Computed values

| crystal | symmetry | case | method | result |
|---|---|---|---|---|
| ThRhGeSi₂ | I4mm, tetragonal | - | r2SCAN | crystal density 8.46 g/cm³; energy relative to competing phases 53 meV per atom; cohesive energy of the solid 5.68 eV atom⁻¹; DOS at the Fermi level 0.31 per eV per atom |
| ScMo6S8 | R-3 | (10-11) surface | r2SCAN | surface energy σ 0.47 J/m² |
| (001) surface of P-containing Si at a relative Br chemical potential of −0.43 eV | - | - | VASP (PBE) | specific surface energy 0.730 J/m²; clearing chemical potential -0.938 eV; mean surface stress -0.0959 N/m; distance in μ from phase coexistence 0.47 eV; E_segr -0.979 eV |
| atom of zinc dislodged from its site in a GaN lattice held at +1% strain | - | - | PBEsol | Frenkel defect energy 7.78 eV; ΔV_rel of the defect pair 12.9 Å³ |
| Sr3Ca5Hf4O16 | C2 | - | r2SCAN | formation energy from the elements -3.46 eV atom⁻¹ |
| (121̄)-oriented AcThB₂C₂ surface | P1̄, triclinic | - | r2SCAN | work function Φ 2.43 eV |
| YRhSi | Pnma | (101) surface | r2SCAN | surface energy σ 1.25 J/m² |
| (112̄0)-oriented ScBe₃AlC₃ surface | R3m, rhombohedral | - | r2SCAN | surface energy σ 2.32 J/m² |
| antiperovskite Ni₃CdC | Pm3̄m, cubic | - | PBEsol | formation energy from the elements -0.04 eV atom⁻¹ |
| LiAgO2 | Cmme | (110) surface | r²SCAN+rVV10 | E_vac − E_VBM 6.32 eV |
| Ti₄VTe₄ | I4/m, tetragonal | - | r2SCAN | crystal density 6.45 g/cm³; energy relative to competing phases -4 meV per atom; cohesive energy of the solid 4.34 eV atom⁻¹; DOS at the Fermi level 0.48 per eV per atom |
| Dy₂CoGa₈ | P4/mmm, tetragonal | - | r2SCAN | formation energy from the elements -0.50 eV atom⁻¹ |